Simulation summary

alpha-Al2O3 (R-3c), Mg on Al's site next to Zn on Al's site, charge 0, spin 1, about C1 symmetry, nucleus: O with 2 Al at 1.84 to 1.94 Å, 1 Zn at 1.93 Å and 1 Mg at 2.06 Å, 2.92 Å from the atom with the most spin; r2SCAN on HSE06 geometries; ¹⁷O nuclear quadrupole coupling e²Qq/h: -6.82 MHz; atomic spin population (Voronoi partitioning): 0.284 electrons
monoclinic HfO2, defect pair of a tungsten dopant on a hafnium site and a hydrogen interstitial, charge -1, spin 1, about C1 symmetry, nucleus: O with 1 W at 2.01 Å and 2 Hf at 2.01 to 2.08 Å, 2.01 Å from the atom with the most spin; r2SCAN on HSE06 geometries; ¹⁷O nuclear quadrupole coupling e²Qq/h: -1.85 MHz; atomic spin population (Voronoi partitioning): 0.094 electrons